PBE gives ZrSiO4 in C2221 (lattice parameters set to GeSiO4 values) a directionally averaged hole effective mass (harmonic mean) of 2.886 mₑ.
PBEsol gives Hf2TaTiSi4 in Pm a calculated energy band gap of 0.00 eV.
As measured, Sc (P63/mmc) has a Poisson's ratio of 0.269. As measured, Sc (hcp, P63/mmc) has a shear modulus of 28.8 GPa (polycrystal). As measured, Sc (hexagonal, P63/mmc) has a Young's modulus of 74.4 GPa. PET-OMat-S (machine-learned potential) gives fcc Sc a Hill-averaged shear modulus G_H of 20.46 GPa, a Young's modulus (Voigt–Reuss–Hill average) of 53.91 GPa, a single-crystal elastic constant C11 of 63.31 GPa, a single-crystal elastic constant C12 of 42.00 GPa, a single-crystal elastic constant C44 of 31.63 GPa and a ν_H of 0.317.
LDA gives KBiSn2O6 in Amm2 (+1% uniaxial strain along [010]) a calculated E_g (direct) of 1.336 eV.